a-InGaZnO (In:Ga:Zn = 5:1:6), O atom (bonded to 2 In and 2 Zn; 3.78 Å from the defect) at an O vacancy (charge 0; the missing O was bonded to 1 In and 3 Zn; nearest metals In at 1.5 Å, Zn at 1.5 Å, Zn at 2.4 Å, Zn at 2.9 Å and In at 3.5 Å) by DFT-r2SCAN (remark: such values missed their lab check; a learned potential made the glass; it may ionize in a larger cell) => oxygen-17 quadrupolar coupling C_Q -3.59 MHz, ηQ 0.20